Simulation summary

Within r2SCAN+rVV10 and r2SCAN, GaAlSe3 in Cmc21 is found to have an effective mass of the hole polaron of 1.4 m0.

chalcopyrite CuBSe2 was studied in r²SCAN, where its effective mass of the hole polaron equals 0.54 m0.

Mg2Sn2As3P in C2 was studied in r2SCAN+rVV10 and r2SCAN, where its effective mass of the hole polaron equals 0.41 m0.

Within r2SCAN+rVV10 and r2SCAN, Mg3CdTe4 in P-4m2 is found to have an effective mass of the hole polaron of 1.0 m0.